Calculated properties

Calculations on F6GaLiZn (P-31c, trigonal) with r²SCAN+U yield a volume of 10.3 Å³ per atom. With r2SCAN meta-GGA, we obtain for B2CoTi3 (Amm2, orthorhombic) a volume of 11.5 Å³ per atom.